Calculated properties

compound  case  method  remark  mean optical permittivity
tetragonal-phase ZrO2 (P42/nmc) with substitutional nitrogen on 3.12% of the anion sublattice and 1.56% of oxygen sites left empty as compensating vacancies  lattice-matched to the (001) plane of the polar phase at -2% biaxial strain, in its own lowest-energy orientation, Zr32O61N2 supercell  r2SCAN+rVV10  not checked against measurements  5.21
ZrO2, tetragonal, S.G. P42/nmc, cation sites 12.5% Sc and 12.5% Nb  0 GPa, Zr24Sc4Nb4O64 quasirandom supercell, single configuration  r2SCAN meta-GGA  not checked against measurements  5.14
Zn-doped m-Hf0.5Zr0.5O2 (P21/c), 6.25 cat% Zn, with 3.12% compensating O vacancies  0 GPa, Hf15Zr15Zn2O62 quasirandom supercell, single configuration  DFT (PBEsol)  not checked against measurements  5.03
ZrO2 in the tetragonal P42/nmc phase with 18.8% silicon substitution on the cation sublattice  0 GPa, Zr26Si6O64 quasirandom supercell, single configuration  HSE06 hybrid DFT  not checked against measurements; the tetragonal cell is distorted, and is tetragonal only on average  4.40
polar orthorhombic (Pca21) Hf0.5Zr0.5O2 with Al on 6.25% of the cation sites and compensating vacancies on 1.56% of the O sites  0 GPa, Hf15Zr15Al2O63 quasirandom supercell, single configuration  r2SCAN meta-GGA  not checked against measurements  4.76
ZrO2 in the tetragonal P42/nmc phase with 6.25% germanium substitution on the cation sublattice  0 GPa, Zr30Ge2O64 quasirandom supercell, single configuration  r2SCAN meta-GGA  not checked against measurements  5.01
HfO2 in the tetragonal P42/nmc phase with 3.12% tin substitution on the cation sublattice  0 GPa, Hf31SnO64 quasirandom supercell, single configuration  HSE06 hybrid DFT  not checked against measurements  4.45
12.5 cat.% Al + 6.25 cat.% Ce co-doped tetragonal Hf0.5Zr0.5O2 (P42/nmc) with compensating O vacancies on 3.12% of O sites  0 GPa, Hf13Zr13Al4Ce2O62 quasirandom supercell, single configuration  r2SCAN+rVV10  not checked against measurements; the tetragonal cell is distorted, and is tetragonal only on average  4.78
monoclinic (P21/c) HfO2 with Lu on 6.25% of the cation sites and compensating vacancies on 1.56% of the O sites  stress-free, one quasi-random Hf30Lu2O63 cell  r2SCAN meta-GGA  not checked against measurements  4.49
Ga-doped tetragonal (P42/nmc) HfO2 with Ga on 18.8% of cation sites and compensating vacancies on 4.69% of O sites  0 GPa, Hf26Ga6O61 quasirandom supercell, single configuration  DFT (PBEsol)  not checked against measurements; the tetragonal cell is distorted, and is tetragonal only on average  4.90
Al,F-codoped polar orthorhombic ZrO2 (Pca2₁) with Al on 6.25% of cation sites and F on 3.12% of anion sites  0 GPa, Zr30Al2O62F2 quasirandom supercell, single configuration  r2SCAN meta-GGA  not checked against measurements  4.86
Nd-doped tetragonal (P42/nmc) HfO2 with Nd on 18.8% of cation sites and compensating vacancies on 4.69% of O sites  0 GPa, Hf26Nd6O61 quasirandom supercell, single configuration  r2SCAN+rVV10  not checked against measurements; the tetragonal cell is distorted, and is tetragonal only on average; nearer to cubic than to tetragonal  4.64